Simulation summary

According to RPBE, the Sn_Co–V_Co pair in hcp cobalt metal (space group P63/mmc) (in the lowest-lying minimum on its diffusion path) has an on-site magnetic moment of the solute of -0.1 μB and a difference in total spin moment between the defective and perfect supercells, M(defect) − M(perfect) of -4.1 μB. According to RPBE, the Ti_Au–V_Au pair in face-centered cubic gold (in the lowest-lying minimum on its diffusion path) has an on-site magnetic moment of the solute of 0.0 μB and a difference in total spin moment between the defective and perfect supercells, M(defect) − M(perfect) of 0.0 μB. According to RPBE, a Co_Fe center in bcc elemental iron (space group Im-3m) has an on-site magnetic moment of the solute of 1.7 μB and a difference in total spin moment between the defective and perfect supercells, M(defect) − M(perfect) of 0.9 μB. At the RPBE level, a Zr_Ni center in cubic nickel (space group Fm-3m) shows an on-site magnetic moment of the solute of -0.2 μB and a difference in total spin moment between the defective and perfect supercells, M(defect) − M(perfect) of -4.0 μB. At the r²SCAN level, the In_Ti–V_Ti pair in alpha-titanium (in the lowest-lying minimum on its diffusion path) shows an on-site magnetic moment of the solute of 0.0 μB and a difference in total spin moment between the defective and perfect supercells, M(defect) − M(perfect) of 0.8 μB.